Calculated properties

rev-vdW-DF2 run on In incorporated at one Si lattice site in the surface plane of NiSi(010) with mixed Ni–Si termination, lattice constants ordered b < a < c (remark: this method missed its lab check on pure metals) finished: substitution energy of In for Si (In referenced to gas-phase InH3 minus 3/2 H2, Si to solid Si) = -2.35 eV, impurity segregation energy, E(this site) − E(same site type 5.0 Å deep) = -1.65 eV
optB88-vdW//rev-vdW-DF2 run on the reaction cyclo[CH(SiH3)CHCHCHCH]* → cyclo[CH(SiH2)CHCHCHCH]* + H* on Si-terminated HfSi(210) (axes b < c < a) (remark: not checked against measurements) finished: reaction energy with each species adsorbed separately = 0.22 eV
DFT-PBEsol run on Si(100)-p(2×2) (clean, buckled dimers), band of the Hf-Cl stretch of Cl bonded to Hf (the higher in wavenumber of 2 such; one mode per cell) at the reacting site before the step HfCl3* → HfCl2* + Cl* (earlier: HfCl4 dissociates at its bond to Cl), cell area 1.2 nm² (remark: not checked against measurements; rough, from few k-points) finished: in-plane infrared intensity Ix + Iy per cell = 18 km/mol
r2SCAN with semicore states run on amorphous In-Ga oxide (In:Ga = 3:1), In atom (bonded to 6 O at 2.08 to 2.25 Å), defect-free, quenched sample 7 (remark: such values missed their lab check, which had only other elements; a learned potential made the glass) finished: QCC C_Q for In-115 = 166 MHz
PBEsol + non-self-consistent spin-orbit coupling on rescaled r2SCAN geometries run on tungsten carbide (WC) in P-6m2, freestanding (11-20) thin film (t = 3.06 nm), 21-layer slab (remark: functionals differ widely on its moments) finished: DOS at EF = 0.222 states/(eV atom)
HSE06 ΔSCF run on a-HfO2/a-InGaZnO4 stack, O atom (bonded to 3 Hf at 2.03 to 2.07 Å; 2.4 Å from the defect's centre; 1.9 Å into the amorphous HfO2 from the interface) at an O vacancy (charge 0; 1.8 Å into the amorphous HfO2 from the interface) in a stack (remark: atoms' shifts narrowly missed their lab check; one small model of the interface; this charge may be bound only by the small cell) finished: O 1s binding energy shift relative to the average inside the defect-free amorphous HfO2 = 0.11 eV
harmonic transition-state theory on rev-vdW-DF2 run on H2* + Cl* → HCl* + H* over Mo(321) at an Cl precoverage of 7.2 per nm², surface cell area 1.11 nm² (remark: this method missed its lab check on clean surfaces' barriers; the barrier may be too high, as the path starts above the reactants' lowest state) finished: lg(kf/s⁻¹) at 200 °C, site-normalised, unit coverages = -4.0, lg(kf/s⁻¹) at 300 °C, site-normalised, unit coverages = -1.1, lg(kf/s⁻¹) at 400 °C, site-normalised, unit coverages = 0.9, log10 of the backward rate constant in site⁻¹ s⁻¹ at 300 °C and unit coverages = 7.0
harmonic transition-state theory on RPBE//rev-vdW-DF2 run on Al(CH3)ClF* → AlClF* + CH3* on Al/Ru-terminated RuAl(110) finished: log10(kf/s⁻¹) at 200 °C = 10.1, log10(kf/s⁻¹) at 300 °C = 10.5, log10(kf/s⁻¹) at 400 °C = 10.8, log10 of the backward rate constant in site⁻¹ s⁻¹ at 300 °C and unit coverages = 10.5, log10 of the reactive sticking coefficient at 300 °C = 0.0